Simulation summary

| crystal | case | functional | remark | transition level above valence band of 4H-SiC (+3/+1) [eV] | transition level above valence band of 4H-SiC (+2/+1) [eV] |
|---|---|---|---|---|---|
| C on Si's site with added F near the interface of nitrided SiO2 on the polar faces of 4H-SiC | 0.7 Å into the 4H-SiC from interface 1, the Si face, (0001), of 4H-SiC against nitrided SiO2 | HISS | one site in one model; one charge is only metastable; the same calculation in HSE06 missed its lab check | -0.10 | -1.95 |